First-principles data

When F6InNi in R-3, #148 ([0001] axis strained by +3%, remaining dimensions unchanged) is calculated with r2SCAN+rVV10, the maximum local spin moment is 2.250 μB. When GeO8SiZn4 in F-43m, #216 is calculated with DFT (PBEsol), the calculated energy band gap is 1.9 eV. We ran PET-OMat-S+D3(BJ) (machine-learned potential) on Na3LiCu4S4 in C2/m and found that its mean atomic volume is 16 Å³/atom. When GaAl2P3 in Immm is calculated with DFT (PBEsol), the compression modulus is 104 GPa. We ran HSE06 hybrid DFT on Al2GaV3Zn6 in C2/m, #12 (at 2 gigapascals) and found that its density of electronic states g(E) within roughly 0.4 eV on either side of the Fermi level is 0.231 states/eV per atom. When Ba2Cu2STe2 in C2/m is calculated with LC-ωPBE, the calculated energy band gap is 6.1 eV. When AlBiSe in P2_1/m, #11 (under uniaxial strain of +2.4% in the [010] direction) is calculated with r2SCAN+D3(BJ), the minimum optical phonon frequency ω_min at the Γ point (imaginary modes negative) is 49.71 cm-1. When B2GaIn3Sb6 in P3m1, #156 is calculated with PET-OMat-S+D3(BJ) (machine-learned potential), the mean atomic volume is 28 Å³/atom. We ran HSE06 hybrid DFT on BeCd4Se5 in I-4, #82 (at 2 gigapascals) and found that its calculated energy band gap is 2.0 eV. When Nb2PdSi2 in Immm (-1.5% uniaxial strain along [100]) is calculated with DFT (PBEsol) (remark: without LO-TO splitting), the highest Γ-point phonon frequency is 501 cm-1. When Be3Se5Zn2 in R3m, #160 (in the Be3Zn2S5 lattice) is calculated with HSE06 hybrid DFT, the calculated energy band gap is 2.5 eV. When BaF6Fr2Sr in Fm-3m, #225 (ε_biax = +2% in the (111) plane) is calculated with HSE06 hybrid DFT, the mean atomic volume is 25 Å³/atom. When AgNi2PdSn2 in Cmmm, #65 is calculated with MACE-MPA-0 (machine-learned potential), the compression modulus is 94 GPa. When AcZn2VN4 in I-42m (+2% uniaxial strain along [001], other dimensions held) is calculated with HSE06 hybrid DFT, the calculated energy band gap is 2.3 eV. We ran BEEF-vdW on AgAsCaS4 in I-4, #82 (remark: without LO-TO splitting) and found that its highest Γ-point phonon frequency is 379 cm-1. When Zn4SeTe3 in P-4m2 is calculated with r2SCAN meta-GGA, the calculated energy band gap is 1.6 eV.